When Cl diffusion along the Mo(110)/Ru(0001) coincidence interface (15:16 surface unit cells, twist angle 24.7°, in-plane strain in Ru of 3% and 0.9%) is calculated with r2SCAN (remark: this method missed its lab check; an idealized interface), the migration energy of the Cl–vacancy pair on Mo sites along [-111] is 2.13 eV, the migration energy of the Cl–vacancy pair on Mo sites along [1-12] is 2.13 eV, the migration activation energy Em of interstitial(cy) Cl parallel to [-111] is 1.35 eV and the migration activation energy Em of interstitial(cy) Cl parallel to [1-12] is 1.35 eV.